Compound  Space group  Case  Functional  Remark  Result
rhombohedral InAl₄P₅  #160  (0001)-plane biaxial strain: +0.5%  DFT (PBEsol)  -  energy relative to the unstrained cell 0.561 meV/atom; mean in-plane stress, positive in tension 0.861 GPa
triclinic MgGaAlSeS₂Te  #1  (001)-plane biaxial strain: +0.8%  DFT (PBEsol)  -  energy relative to the unstrained cell 0.388 meV/atom; mean in-plane stress, positive in tension 0.309 GPa
2H-GaP  -  +3.6% biaxial strain parallel to (101̄0), zero out-of-plane strain  GFN1-xTB (tight binding)  -  energy relative to the unstrained cell 27.77 meV/atom; mean in-plane stress, positive in tension 5.029 GPa
tetragonal InBSb₂  #115  +1% uniaxial deformation along [100]  HSE06 hybrid DFT  -  energy relative to the unstrained cell 0.755 meV/atom; uniaxial stress, positive in tension 0.941 GPa
rhombohedral Li₃NbS₃Te  #160  (0001)-plane biaxial strain: -1%  r2SCAN meta-GGA  -  energy relative to the unstrained cell 0.309 meV/atom; mean in-plane stress, positive in tension -0.168 GPa
monoclinic K₂CaIBr₃  #8  +3% uniaxial deformation along [010]  DFT (PBEsol)  -  energy relative to the unstrained cell 2.615 meV/atom; uniaxial stress, positive in tension 0.817 GPa
MgLa2GeO6  R-3  +3% uniaxial strain along [11-20]  PET-OMAD-S (machine-learned potential)  -  energy relative to the unstrained cell 4.423 meV/atom; uniaxial stress, positive in tension 4.527 GPa
wurtz-stannite MgCu₂SiS₄  -  (010)-plane biaxial strain: -1.2%  SevenNet-l3i5 (machine-learned potential)  -  energy relative to the unstrained cell 1.927 meV/atom; mean in-plane stress, positive in tension -1.352 GPa
ZnSe  R3m  -1% biaxial strain in the (0001) plane  PET-OMat-S (machine-learned potential)  -  energy relative to the unstrained cell 1.837 meV/atom; mean in-plane stress, positive in tension -1.237 GPa
rhombohedral Mg₅ZnO₆  #155  (0001)-plane biaxial strain: -1%  PET-OMat-S (machine-learned potential)  -  energy relative to the unstrained cell 1.771 meV/atom; mean in-plane stress, positive in tension -2.529 GPa
8H-ZnS  #186  +1.6% biaxial strain parallel to (112̄0), zero out-of-plane strain  vdW-DF-C09  -  energy relative to the unstrained cell 5.981 meV/atom; mean in-plane stress, positive in tension 2.751 GPa
Ga5Al3TeSe7  P3m1  -1.5% biaxial strain in the (0001) plane  r2SCAN+D3(BJ)  -  energy relative to the unstrained cell 4.423 meV/atom; mean in-plane stress, positive in tension -1.911 GPa
LaSeO3F  P-1  -1.5% uniaxial strain along [001]  r2SCAN meta-GGA  -  energy relative to the unstrained cell 1.919 meV/atom; uniaxial stress, positive in tension -2.119 GPa
hexagonal YPdP  #194  +3% biaxial strain parallel to (0001), zero out-of-plane strain  r2SCAN+rVV10  -  energy relative to the unstrained cell 32.70 meV/atom; mean in-plane stress, positive in tension 8.907 GPa
triclinic Mg₄Si₃GeN₈  #1  +2.4% [010] uniaxial strain, lateral dimensions fixed  DFT (PBEsol)  -  energy relative to the unstrained cell 5.706 meV/atom; uniaxial stress, positive in tension 6.893 GPa
In4GaP5  I-4  -3% uniaxial strain along [100]  DFT (PBEsol)  -  energy relative to the unstrained cell 4.798 meV/atom; uniaxial stress, positive in tension -2.056 GPa
monoclinic AgBS₂  #15  -3% biaxial strain parallel to (001), zero out-of-plane strain  r2SCAN+D3(BJ)  doubtful: it relaxed to a cell whose proportions differ from the given one's by over 8%  energy relative to the unstrained cell 14.80 meV/atom; mean in-plane stress, positive in tension -4.553 GPa
orthorhombic OsB2  Pmmn  -1% biaxial strain in the (001) plane  PET-OMat-S (machine-learned potential)  -  energy relative to the unstrained cell 3.682 meV/atom; mean in-plane stress, positive in tension -6.496 GPa
cubic GaAl₃N₄  #215  +1.5% biaxial strain parallel to (001), zero out-of-plane strain  vdW-DF2  -  energy relative to the unstrained cell 5.842 meV/atom; mean in-plane stress, positive in tension 5.523 GPa
Cs2WO2S2  C2/c  -2.25% biaxial strain in the (001) plane  PET-OMat-S (machine-learned potential)  -  energy relative to the unstrained cell 1.821 meV/atom; mean in-plane stress, positive in tension -0.406 GPa
Al6P2AsSb3  P3m1  +3% biaxial strain in the (11-20) plane, other dimensions held  r2SCAN+D3(BJ)  -  energy relative to the unstrained cell 22.36 meV/atom; mean in-plane stress, positive in tension 4.517 GPa
MgHg3ZnTe5  R3m  -1.2% uniaxial strain along [11-20]  DFT (PBEsol)  -  energy relative to the unstrained cell 0.585 meV/atom; uniaxial stress, positive in tension -0.482 GPa
K2NiF4-type Ba₂ZrO₄  -  -4.5% biaxial strain parallel to (001), zero out-of-plane strain  rigid-ion Morse (force field)  -  energy relative to the unstrained cell 83.11 meV/atom; mean in-plane stress, positive in tension -20.04 GPa
monoclinic AlBN₂  #8  (010)-plane biaxial strain: +1%  rev-vdW-DF2  -  energy relative to the unstrained cell 2.542 meV/atom; mean in-plane stress, positive in tension 4.737 GPa